DFT results

Calculations on Xeᵢ⁰ in Sc₂ZrO [Cmmm, No. 65] (36 atoms/cell) with HSE06 yield a density of states within about 0.4 eV of the Fermi energy of 0.528 states/eV per atom. Calculations on V_As⁰ in SrAu₄As₂ [P4₂/mnm, No. 136] (28 atoms/cell) with r2SCAN yield a density of states within about 0.4 eV of the Fermi energy of 0.279 states/eV per atom. With PBEsol, we obtain for Gd_Y (site 2 of 2) in Y₆As₅S [C2/m, No. 12] (on 1 of 18 sublattice sites) a density of states within about 0.4 eV of the Fermi energy of 0.202 states/eV per atom, a DOS spin polarization near EF of -10.85 %, a net spin magnetization integrated over the cell of 6.955 μB and a maximum spin magnetic moment on a single atom of 6.936 μB. Calculations on Te_Se in Bi₄SeS [P-3m1, No. 164] (on 1 of 6 sublattice sites) with BLYP yield a density of states within about 0.4 eV of the Fermi energy of 0.501 states/eV per atom. With optB88-vdW, we obtain for a neutral La interstitial in La2Au3Al4Ge [P-4m2] (30-atom cell) a density of states within about 0.4 eV of the Fermi energy of 0.364 states/eV per atom. With optB88-vdW, we obtain for Se_S (site 2 of 8) in Hf₄ZrS₈Te₂ [P3m1, No. 156] (on 1 of 24 sublattice sites) a density of states within about 0.4 eV of the Fermi energy of 0.237 states/eV per atom. With optB88-vdW, we obtain for Geᵢ⁰ in Ca₅Ge₃ [I4/mcm, No. 140] (32 atoms/cell) (remark: doubtful: the average over energy may be far from the value at the Fermi level itself, and can even change the other way) a density of states within about 0.4 eV of the Fermi energy of 0.400 states/eV per atom. With LDA, we obtain for a neutral In vacancy in InNiGe [F-43m] (24-atom cell) a density of states within about 0.4 eV of the Fermi energy of 0.495 states/eV per atom. With HSE03, we obtain for Zn_Ca⁰ in Ca₂Ir₄ZnGa₃ [P-4m2, No. 115] (30 atoms/cell) a density of states within about 0.4 eV of the Fermi energy of 0.329 states/eV per atom. With PBEsol, we obtain for CaYS₂ [P6₃/mmc, No. 194] a density of states within about 0.4 eV of the Fermi energy of 0.334 states/eV per atom. With r2SCAN, we obtain for Y₉In₃O₂ [P-3m1, No. 164] a density of states within about 0.4 eV of the Fermi energy of 0.786 states/eV per atom. With PBEsol, we obtain for Hᵢ⁰ in GeCr₂VSe₆ [R3, No. 146] (40 atoms/cell) a density of states within about 0.4 eV of the Fermi energy of 0.445 states/eV per atom, a DOS spin polarization near EF of 64.65 % and a net spin magnetization integrated over the cell of 28.22 μB.